DFT results

We ran GGA-PBEsol on FePt$_{4}$ in I4/m and found that its formation energy per atom is -0.11 eV per atom.

When MgSc$_{3}$N in Pm$\bar{3}$m is calculated with GGA-PBEsol, the D(E) averaged from about 0.4 eV below to about 0.4 eV above E$_{F}$ is 0.930 states/eV per atom.

We ran GGA-PBEsol on a (100)-oriented surface of Ni$_{4}$Cu$_{3}$Zn in I4/mmm (d$_{slab}$ = 4.0 Å) and found that its net magnetic moment μ is 0.16 μ_B/atom.

When the Va$_{Sr}^{0}$ defect in BaSrSi in Pnma (supercell of 24 atoms) is calculated with r²SCAN (remark: doubtful: the moment doesn't fit the electron count, so bands are partly filled on this k-mesh), the net magnetic moment of the simulation cell (spin only) is 1.628 μB and the maximum local spin moment is 0.380 μB.

We ran vdW-DF-cx on a (100)-oriented surface of Ag$_{2}$In$_{3}$ in P4/mbm (d$_{slab}$ = 11.2 Å) (remark: doubtful: it includes the strain energy of another functional's geometry) and found that its E$_{surf}$ is 0.79 J m⁻².

When MoWGa$_{4}$Sb$_{2}$O$_{16}$ in Immm is calculated with r²SCAN (remark: doubtful: the cells may be in different spin or electronic states, so their differences needn't come from the stated change), the average nearest-neighbor distance ⟨d$_{NN}$⟩ is 1.958 Å, the mean interatomic distance between molybdenum and its 6 nearest neighbouring atoms is 1.962 Å and the mean interatomic distance between tungsten and its 6 nearest neighbouring atoms is 1.946 Å.

When the (001) surface of Cu2HfSSe2 in C2/m (19.9 Å film) is calculated with HSE, the ionization potential (IP) is 5.02 eV.

When the As$_{P}$ defect (4-fold site) in CaBe2Ge2-type ThCo$_{2}$P$_{2}$ (1/12 substitution) is calculated with r²SCAN, the ΔE$_{sub}$ is 0.85 eV.

We ran LDA on the (100) surface of Rh3Ga in Pmmn (8.7 Å film) and found that its D(E) averaged from about 0.2 eV below to about 0.2 eV above E$_{F}$ is 1.178 states/eV per atom.

When the (010) surface of Hf2CuGe2 in C2/m (7.6 Å film) is calculated with SevenNet-0 (machine-learned potential), the E$_{surf}$ is 1.57 J m⁻².

We ran GGA-PBEsol on a (100)-oriented surface of RbAuS$_{2}$ in Cmcm (d$_{slab}$ = 11.4 Å) and found that its computed E$_{g}$^dir is 0.916 eV.

When a neutral Ir vacancy in La2RuIrP2O2 in P-4m2 (32-atom cell) is calculated with r²SCAN+rVV10, the D(E) averaged from about 0.4 eV below to about 0.4 eV above E$_{F}$ is 0.160 states/eV per atom.

When the Sb$_{Zn}$ defect (4-fold site) in Zn$_{2}$HfO$_{4}$ in Imma (1/8 substitution) is calculated with r²SCAN, the a is 5.974 Å, the b lattice parameter is 6.301 Å, the unit cell dimension c is 9.159 Å, the mean dopant–neighbour distance over the 4 closest atoms is 2.288 Å and the per-atom volume change ΔV/V$_{0}$ is 5.075 %.

When the Sn$_{Cr}$ defect in Cr$_{2}$Si$_{2}$O$_{7}$ in C2/m (1/6 substitution) is calculated with GW (G₀W₀@r²SCAN) (remark: not the ground state), the computed occupied-unoccupied gap is 1.751 eV.

We ran r²SCAN+rVV10 on Y substituting for Bi in GeBi2Te4 in R-3m (12.5% Y) and found that its a is 4.332 Å, its unit cell dimension c is 42.14 Å, its mean dopant–neighbour distance over the 6 closest atoms is 3.089 Å and its per-atom volume change ΔV/V$_{0}$ is 0.352 %.

When palladium in R$\bar{3}$m is calculated with PBEsol+DMFT, the maximum long-time d-shell magnetic moment in the paramagnetic phase is 0.140 μB, the largest instantaneous d-shell moment m$_{inst}$ is 0.736 μB and the quasi-particle mass in units of the bare band mass is 1.303.

When the Na$_{Ta}$ defect in cubic Laves phase TaCr$_{2}$ (1/8 substitution) is calculated with r²SCAN, the ΔE$_{sub}$ is 4.13 eV.

When the (11-20) surface of TaWCN in P-6m2 (7.3 Å film) is calculated with HISS, the D(E) averaged from about 0.2 eV below to about 0.2 eV above E$_{F}$ is 0.384 states/eV per atom.

When Ti$_{2}$GaC MAX phase in P6$_{3}$/mmc is calculated with GGA-PBEsol, the computed energy band gap is 0.00 eV.

When the Ca$_{Ga}$ defect (site 2 of 2) in β-gallium(III) selenide in Cc (1/20 substitution) is calculated with r²SCAN, the ΔE$_{sub}$ is -1.15 eV.

We ran r²SCAN on the (010) surface of Cs2LiSb in Cmcm (17.5 Å film) and found that its E$_{surf}$ is 0.40 J m⁻².

We ran HISS+SOC on a (11$\bar{2}$0)-oriented surface of PbSn$_{2}$Se$_{2}$Te in P3m1 (d$_{slab}$ = 6.5 Å) and found that its computed E$_{g}$^dir is 1.029 eV.

We ran MS0 on La$_{2}$Pd$_{3}$AuAs$_{4}$ in C222 and found that its D(E) averaged from about 0.4 eV below to about 0.4 eV above E$_{F}$ is 0.338 states/eV per atom.

When VPt$_{3}$Se$_{8}$ in P2/m is calculated with r²SCAN+rVV10, the D(E) averaged from about 0.4 eV below to about 0.4 eV above E$_{F}$ is 0.305 states/eV per atom, the spin polarization near E$_{F}$ is 37.82 % and the maximum local spin moment is 1.740 μB.